Calculated properties

Calculations on a free-standing (111) film of 5 cation layers cut from polar orthorhombic (Pca21) HfO2 (polar axis c, with 1 × (O replaced by N on the positive face and O replaced by F on the negative face) per 45 Å² cell) with r2SCAN+rVV10 (remark: not checked against measurements) yield a ⟨M–F⟩ bond length of 2-coordinated F at the negative polar (P⁻) termination of 2.16 Å, an average Bader charge of 2-fold cation-coordinated fluorine at the negatively polarized surface of -0.77 e, a ⟨M–O⟩ bond length of 2-coordinated O at the negative polar (P⁻) termination of 1.99 Å, an average Bader charge of 2-fold cation-coordinated oxygen at the negatively polarized surface of -1.26 e, a ⟨M–O⟩ bond length of 3-coordinated O at the negative polar (P⁻) termination of 2.14 Å and an average Bader charge of 3-fold cation-coordinated oxygen at the negatively polarized surface of -1.33 e.
Calculations on a vacuum-separated Hf<sub>0.5</sub>Zr<sub>0.5</sub>O<sub>2</sub> (001) slab containing 4 cation planes and constructed from the non-centrosymmetric orthorhombic structure (space group Pca2_1) (polar c axis, alternating Hf and Zr planes, 2 O per 26 Å² cell on each surface replaced by 2 F apiece, surfaces labeled by the as-cut polarization) with r2SCAN+rVV10 (remark: not checked against measurements; the film left that phase as it relaxed, and what it became depends on the search) yield a ⟨M–F⟩ bond length of 2-coordinated F at the negative polar (P⁻) termination of 2.11 Å, an average Bader charge of 2-fold cation-coordinated fluorine at the negatively polarized surface of -0.75 e, a ⟨M–O⟩ bond length of 3-coordinated O at the negative polar (P⁻) termination of 2.07 Å and an average Bader charge of 3-fold cation-coordinated oxygen at the negatively polarized surface of -1.29 e.